DFT results

Ag2SeF6 (C2/m) by r2SCAN + spin-orbit coupling → spin splitting of the valence band 0.00 meV, VB spin-splitting coefficient α 0.00 eV Å, spin splitting ΔCB 0.00 meV, spin-splitting strength α in the conduction band 0.00 eV Å
Yb(BH4)2 (Fddd) by r2SCAN + spin-orbit coupling → spin splitting of the valence band 0.00 meV, VB spin-splitting coefficient α 0.00 eV Å, spin splitting ΔCB 0.00 meV, spin-splitting strength α in the conduction band 0.00 eV Å
Ba3SiN3H (Cmce) by r2SCAN + spin-orbit coupling → spin splitting of the valence band 0.00 meV, VB spin-splitting coefficient α 0.00 eV Å, spin splitting ΔCB 0.00 meV, spin-splitting strength α in the conduction band 0.00 eV Å
K2ThSnTe4 (P2/m) by r2SCAN + spin-orbit coupling → spin splitting of the valence band 0.00 meV, VB spin-splitting coefficient α 0.00 eV Å, spin splitting ΔCB 0.00 meV, spin-splitting strength α in the conduction band 0.00 eV Å
Ba3Ti2O7 (Fmm2) by r2SCAN + spin-orbit coupling → spin splitting of the valence band 0.00 meV, spin splitting ΔCB 1 meV, spin-splitting strength α in the conduction band 0.06 eV Å
RbIBrF (R3m) by r2SCAN + spin-orbit coupling → spin splitting of the valence band 0.00 meV, spin splitting ΔCB 7 meV, spin-splitting strength α in the conduction band 0.13 eV Å
KNO2 (P21/c) by r2SCAN + spin-orbit coupling → spin splitting of the valence band 0.00 meV, VB spin-splitting coefficient α 0.00 eV Å, spin splitting ΔCB 0.00 meV, spin-splitting strength α in the conduction band 0.00 eV Å
Cs2MgBe2S4 (C2/m) by r2SCAN + spin-orbit coupling → spin splitting of the valence band 0.00 meV, VB spin-splitting coefficient α 0.00 eV Å, spin splitting ΔCB 0.00 meV, spin-splitting strength α in the conduction band 0.00 eV Å
Hg2WO4 (C2/c) by r2SCAN + spin-orbit coupling → spin splitting of the valence band 0.00 meV, VB spin-splitting coefficient α 0.00 eV Å, spin splitting ΔCB 0.00 meV, spin-splitting strength α in the conduction band 0.00 eV Å
InBrF2 (C2/m) by r2SCAN + spin-orbit coupling → spin splitting of the valence band 0.00 meV, VB spin-splitting coefficient α 0.00 eV Å, spin splitting ΔCB 0.00 meV, spin-splitting strength α in the conduction band 0.00 eV Å
ordered Ba0.5Sr0.5Hf0.5Zr0.5O3 (F-43m) by r2SCAN + spin-orbit coupling → spin splitting of the valence band 0.00 meV, CB split-off energy 0.16 eV, spin splitting ΔCB 0.00 meV
C13H14N2O2 (P-1) by r2SCAN + spin-orbit coupling → spin splitting of the valence band 0.00 meV, VB spin-splitting coefficient α 0.00 eV Å, spin splitting ΔCB 0.00 meV, spin-splitting strength α in the conduction band 0.00 eV Å
Rb6Pd3Br4Cl8 (Amm2) by r2SCAN + spin-orbit coupling → spin splitting of the valence band 0.00 meV, spin splitting ΔCB 0.00 meV
RbMgBrCl2 (P4/mmm) by r2SCAN + spin-orbit coupling → spin splitting of the valence band 0.00 meV, VB spin-splitting coefficient α 0.00 eV Å, spin splitting ΔCB 0.00 meV, spin-splitting strength α in the conduction band 0.00 eV Å
FrBeF3 (Pnma) by r2SCAN + spin-orbit coupling → spin splitting of the valence band 0.00 meV, VB spin-splitting coefficient α 0.00 eV Å, spin splitting ΔCB 0.00 meV, spin-splitting strength α in the conduction band 0.00 eV Å
Nb3SeI3Br4 (P3m1) by r2SCAN + spin-orbit coupling → spin splitting of the valence band 15 meV, VB spin-splitting coefficient α 0.10 eV Å, spin splitting ΔCB 3 meV
RbPtPaTe3 (Cmcm) by r2SCAN + spin-orbit coupling → spin splitting of the valence band 0.00 meV, VB spin-splitting coefficient α 0.00 eV Å, spin splitting ΔCB 0.00 meV, spin-splitting strength α in the conduction band 0.00 eV Å
Tl4CeSe4 (C2/m) by r2SCAN + spin-orbit coupling → spin splitting of the valence band 0.00 meV, VB spin-splitting coefficient α 0.00 eV Å, spin splitting ΔCB 0.00 meV, spin-splitting strength α in the conduction band 0.00 eV Å
LaVN3 (P1) by r2SCAN + spin-orbit coupling → spin splitting of the valence band 0.00 meV, VB spin-splitting coefficient α 0.15 eV Å, spin splitting ΔCB 5 meV
C5H6N4O (P21/c) by r2SCAN + spin-orbit coupling → spin splitting of the valence band 0.00 meV, VB spin-splitting coefficient α 0.00 eV Å, spin splitting ΔCB 0.00 meV, spin-splitting strength α in the conduction band 0.00 eV Å
La3GaTe6 (Cmc21) by r2SCAN + spin-orbit coupling → spin splitting of the valence band 0.00 meV, spin splitting ΔCB 0.00 meV
Ga2TeSeS (Cc) by r2SCAN + spin-orbit coupling → spin splitting of the valence band 57 meV, spin splitting ΔCB 34 meV, spin-splitting strength α in the conduction band 0.96 eV Å
Cd(C4H3N2Cl)2(SCN)2 (P-1) by r2SCAN + spin-orbit coupling → spin splitting of the valence band 0.00 meV, VB spin-splitting coefficient α 0.00 eV Å, spin splitting ΔCB 0.00 meV, spin-splitting strength α in the conduction band 0.00 eV Å
Sr2GeO4 (Ama2) by r2SCAN + spin-orbit coupling → spin splitting of the valence band 0.00 meV, spin splitting ΔCB 0.00 meV
Na2Nb4O7(SeO3)4 (P-1) by r2SCAN + spin-orbit coupling → spin splitting of the valence band 0.00 meV, VB spin-splitting coefficient α 0.00 eV Å, spin splitting ΔCB 0.00 meV, spin-splitting strength α in the conduction band 0.00 eV Å
C32H28Br2N8O2 (P-1) by r2SCAN + spin-orbit coupling → spin splitting of the valence band 0.00 meV, VB spin-splitting coefficient α 0.00 eV Å, spin splitting ΔCB 0.00 meV, spin-splitting strength α in the conduction band 0.00 eV Å
Hg2CdO2(SeO4) (P-1) by r2SCAN + spin-orbit coupling → spin splitting of the valence band 0.00 meV, VB spin-splitting coefficient α 0.00 eV Å, spin splitting ΔCB 0.00 meV, spin-splitting strength α in the conduction band 0.00 eV Å
Ge3Te2Se (P3m1) by r2SCAN + spin-orbit coupling → spin splitting of the valence band 210 meV, spin splitting ΔCB 40 meV, spin-splitting strength α in the conduction band 0.97 eV Å
RbSrLaBr6 (P-31c) by r2SCAN + spin-orbit coupling → spin splitting of the valence band 0.00 meV, VB spin-splitting coefficient α 0.00 eV Å, spin splitting ΔCB 0.00 meV, spin-splitting strength α in the conduction band 0.00 eV Å
GaSiAsS (P3m1) by r2SCAN + spin-orbit coupling → spin splitting of the valence band 0.00 meV, spin splitting ΔCB 1 meV, spin-splitting strength α in the conduction band 0.07 eV Å
SbO(AsO4) (C2/c) by r2SCAN + spin-orbit coupling → spin splitting of the valence band 0.00 meV, VB spin-splitting coefficient α 0.00 eV Å, spin splitting ΔCB 0.00 meV, spin-splitting strength α in the conduction band 0.00 eV Å
Na3Y3PtO8 (R-3m) by r2SCAN + spin-orbit coupling → spin splitting of the valence band 0.00 meV, VB spin-splitting coefficient α 0.00 eV Å, spin splitting ΔCB 0.00 meV, spin-splitting strength α in the conduction band 0.00 eV Å